Calculated properties

Formula, Space group, Theory, (ρλ)_max (worst transport axis) [×10⁻¹⁶ Ω m²], Degree of spin polarization of the current [%]
FeRh6Cu, P4/mmm, r2SCAN, 6.86, 23